Simulation summary

Compound & Case & Functional & Remark & Initial-state O 1s core-level binding energy shift relative to the O average in the defect-free film [eV] & Initial-state ΔBE(O 1s) vs. the same atom without the defect [eV] \\
\hline
amorphous oxide with a metal composition of In:Ga:Zn = 1:4:1 & O atom (bonded to 2 In and 1 Ga; 2.98 Å from the defect) at interstitial H (charge -1; as H on metal; nearest metals Ga at 1.6 Å, Ga at 2.9 Å, Ga at 3.1 Å, In at 3.2 Å and In at 3.2 Å) & r2SCAN & not checked against measurements; a learned potential made the glass; usually not the lowest form at this charge; includes a lasting rearrangement of the glass; without the cell's charged background, about 0.2 eV higher per unit of positive charge; with the core hole its sign may differ & -0.29 & 0.24 \\